Calculated properties

HSE06+SOC run on orthorhombic CaSr2O3 in #70, holes finished: (S²σ/τ)_max at T = 300 K = 33 ×10¹⁰ W/(m K² s), (S²σ/τ)_max at T = 600 K = 68 ×10¹⁰ W/(m K² s), (S²σ/τ)_max at T = 900 K = 79 ×10¹⁰ W/(m K² s)